DFT results

Compound & Case & Functional & Remark & ΔBE Si 2p3/2 vs. isolated SiH2(NEt2)2 molecule (Si bonded to 2 H and 2 N) [eV] \\
\hline
hydroxylated (1̄11) face of monoclinic-phase HfO₂ bearing 2.3 terminal and 2.3 bridging OH groups per square nanometer & Si atom (in C4H12NSi; bonded to 2 H and N, and to O of the surface) of the adsorbed product of the step O-H* + SiH2(NEt2)2 → O-SiH2(NEt2)* + HNEt2, coverage 0.76 per nm² & HSE06 ΔSCF on r2SCAN+rVV10 geometries & not checked against measurements; the product may have lower forms & 0.06 \\